First-principles data

We ran a learned potential, on a structure that the potential relaxed and DFT didn't on ScTe3 in P31m and found that its volume by a learned potential, on a structure that it relaxed and DFT didn't is 30.00 Å³ per atom, its formation energy by a learned potential, on a structure that it relaxed and DFT didn't is -0.761 eV per atom and its energy above rivals by a learned potential, on a structure that it relaxed and DFT didn't is 122 meV per atom.
We ran r²SCAN on Ta5Ba6O18 in R-3m and found that its volume is 14.3 Å³ per atom.
We ran r2SCAN+rVV10 on La2BaGeS2 in P-3m1 and found that its formation energy is -1.95 eV per atom.
When Ge5Si3 in P-43m is calculated with HSE06 with spin-orbit coupling, the excess of the least direct gap over the band gap by HSE06 with spin-orbit coupling is 0.05 eV and the narrowing of HSE06's band gap by spin-orbit coupling is 0.07 eV.
When the (101) surface of Sc3Ag2Zn2 in Immm is calculated with r²SCAN, the work function is 3.09 eV.
We ran r²SCAN on AlLa4N3 in P4/nmm and found that its net magnetic moment is 0.00 μB per atom.
We ran r2SCAN+rVV10, for its lowest face on Cu4Sn2I in R-3m and found that its surface energy is 0.35 J/m² and its work function is 5.33 eV.
When La2NdCuAl2O9 in P-3c1 is calculated with r²SCAN, the volume is 11.1 Å³ per atom.
We ran HSE06 on Mg30HgZnSe31 in P4mm and found that its calculated band gap with spin-orbit coupling is 2.54 eV.
We ran HSE06 on MgTe in P63/mmc and found that its calculated least direct gap is 2.17 eV and its calculated band gap with spin-orbit coupling is 1.28 eV. Experimentally, MgTe (phase not stated) has a band gap of 3.49 eV. Experimentally, MgTe (zincblende, F-43m) has a band gap of 3.4 eV (direct, low temperature).
When the (0001) surface of Al14Ga13Ge2As27 in R3 is calculated with r²SCAN (remark: may be polar), the surface energy is 1.13 J/m².
We ran r²SCAN on BaScO2 in P4/nmm and found that its shear modulus is 23 GPa and its Young's modulus is 54 GPa.
We ran r²SCAN on aluminium monotelluride in P6_3/mmc and found that its electronic permittivity by r2SCAN is 7.07.
We ran r²SCAN on Rh2Y4N in P4/mmm and found that its density is 6.81 g/cm³, its cohesive energy is 5.58 eV/atom and its states at Fermi level is 0.521 per eV per atom.
When CdLa2As2P2 in C222 is calculated with r²SCAN, the formation energy is -1.05 eV per atom.
We ran r²SCAN on the (10-12) surface of Sn3Mg3Sc2 in P6_3/mcm (slab: large) and found that its adsorption energy of H by r2SCAN is -0.32 eV.